DFT results

According to r2SCAN, zinc blende GaN with Sr on 12.5% of the cation sites and Ti on 12.5% of the cation sites (stress-free, one quasi-random Ga36Sr6Ti6N48 cell) (remark: not checked against measurements) has an a of 4.638 Å.